crystal; space group; system; method; remark; result
ordered Sn₀.₁₂₅Si₀.₈₇₅; No. 121; at a pressure of 4 GPa; PET-OMat-S (machine-learned potential); -; "mean lattice thermal conductivity at 300 K 37.00 W/(m K); lattice thermal conductivity across the c axis at 300 K 39.29 W/(m K); lattice thermal conductivity along the c axis at 300 K 32.41 W/(m K); mean lattice thermal conductivity at 300 K with a single isotope of each element 39.96 W/(m K)"
GaBAsSb; No. 156; -; DFT-HSE06; doubtful; calculated smallest direct gap 0.457 eV
Al₄CdAs₄S; No. 160; -; DFT (LDA); -; hole mass (harmonic mean over directions) 0.270 m_e
Sr3Cu2Mg2P4; P-3m1; -; DFT-r2SCAN; -; calculated band gap 0.50 eV
Pt₄HfYSi₂; No. 187; lattice parameters set to YHfPt₄Ga₂ values; MS2; -; density of states within about 0.2 eV of the Fermi level 0.188 states/eV per atom
Ag₂BaSiTe₃Se; No. 8; -; DFT-r2SCAN; -; volume 30.9 Å³ per atom
Zn₃InAu₂; No. 115; lattice parameters set to Au₂InAl₃ values; DFT-HSE06; -; calculated band gap 0.00 eV
FeCoScGe₂; No. 119; biaxially strained by -2.25% in the (001) plane; DFT-PBEsol; -; volume 14.1 Å³ per atom
Cd₂ZnSe₃; No. 156; -2% [0001] uniaxial strain; DFT-PBEsol; -; "energy relative to the unstrained cell 2.315 meV/atom; uniaxial stress, positive in tension -1.405 GPa"
Cd₂AgSc; No. 225; +1.6% equibiaxial strain in (111), other strain components zero; DFT-HSE06; -; lowest optical phonon at the zone centre (negative if imaginary) 89.75 cm⁻¹
Fe2CrCSn; P4/mmm; -; DFT-PBEsol; -; bulk modulus 198 GPa
ordered Pt₂Ge₀.₅Si₀.₅; No. 123; -; r2SCAN-L; -; volume 16.4 Å³ per atom
Si₆CSn₄Ge; No. 1; -; DFT-r2SCAN; -; "density 4.481 g/cm³; mean distance to the nearest neighbour 2.281 Å; lattice constant a 5.633 Å; lattice constant b 6.893 Å; lattice constant c 8.020 Å; mean distance from Ge to its 4 nearest neighbours 2.449 Å"
HfZrO4; Pmmn; +2.25% shear strain between [010] and [100]; DFT-r2SCAN; -; "energy relative to the unstrained cell 3.140 meV/atom; shear stress 3.992 GPa"
PdTi₂Si₂; No. 71; -; DFT-r2SCAN; -; volume 14.9 Å³ per atom
ordered Mg₀.₄Cd₀.₆Se; No. 166; -; DFT-PBEsol; -; volume 21.5 Å³ per atom